Computed values

At the DFT-HSE06 level, Ta2Mo4B3C (Amm2) shows a theoretical Eg of 0.00 eV.

According to DFT-HSE06, ordered Na0.5Li0.5BeAs(11-20) (P-3m1) (slab thickness = 3.8 Å) has a theoretical Eg of 2.23 eV.